Computed values

Crystal & Symmetry & Method & Field gradient Vzz (Sr) [×10²¹ V/m²] & Field gradient's asymmetry (Sr) & Quadrupole coupling size (Sr) [MHz] & Highest NQR line (Sr) [MHz] \\
\hline
Sr2Ca3P4 & P21/c & r²SCAN & -6.97 & 0.58 & 51.4 & 8.33 \\